Simulation summary

formula & space group & functional & Eg^dir − Eg (HSE06+G0W0) [eV] \\
\hline
MgGa2GeN4 & Pmn21 & G0W0 from HSE06 & 0.00 \\